Calculated properties

Crystal  Space group  Theory  Volume [Å^3/atom]
monoclinic ZnCu3O4  P2/c, No. 13  DFT-r2SCAN  10.5